Crystal	Space group	System	Method	Mean lattice thermal conductivity at 600 K by the Boltzmann equation in HSE06 [W/(m K)]	Lattice thermal conductivity in its worst direction at 600 K by the Boltzmann equation in HSE06 [W/(m K)]	Ratio of the best direction's lattice thermal conductivity to the worst's at 600 K by the Boltzmann equation in HSE06	Mean width of the phonons, as a share of their frequency, at 600 K by the Boltzmann equation in HSE06 [%]	Share of the lattice thermal conductivity that is tunnelling between modes at 600 K by the Boltzmann equation in HSE06 [%]
rhombohedral AlLaO3	R-3c, no. 167	temperature: 600	Boltzmann equation in the hybrid HSE06	5.08	4.72	1.23	4.90	19.00